Computed values

Li<sub>2</sub>MgSnS<sub>4</sub> (space group Pna2<sub>1</sub>) | r2SCAN | cell volume per atom: 22.3 Å³ per atom
UTaO<sub>5</sub> (space group Pma2) | r2SCAN | cell volume per atom: 14.1 Å³ per atom
Cs2CuAlCl6 (space group I-42m) | r²SCAN+rVV10 | cell volume per atom: 34.7 Å³ per atom
K<sub>2</sub>FeVF<sub>6</sub> (space group Fm-3m) | r2SCAN | cell volume per atom: 13.9 Å³ per atom